β-Si3N4 (0001) surface with NH2 and NH densities of 6.0 and 6.0 nm⁻², respectively, reaction N-SiH3* + NH3 → N-SiH2(NH2)* + H2 (co-reactant's ligand exchange; following N-H* + SiH3(NiPr2) → N-SiH3* + HNiPr2; the grafted Si is bonded to one NH of the surface), 1.50 nm² surface cell by transition-state theory on HSE06-D3(BJ)//r²SCAN+rVV10 (remark: r2SCAN+rVV10 missed its lab check on barriers) → log10 of the rate constant of crossing the barrier in s⁻¹ (from the adsorbed state, 300 °C) -2.6, log10 of the rate constant of crossing the barrier in s⁻¹ (from the adsorbed state, 400 °C) -0.9
amorphous InGaZnO4 (cooled at 3 K/ps), O atom (bonded to 2 Ga and 1 Zn at 1.84 to 1.97 Å), defect-free, quenched sample 5 by r²SCAN (remark: such values missed their lab check; a learned potential made the glass) → quadrupole coupling C_Q of ¹⁷O -4.96 MHz, field-gradient asymmetry η 0.71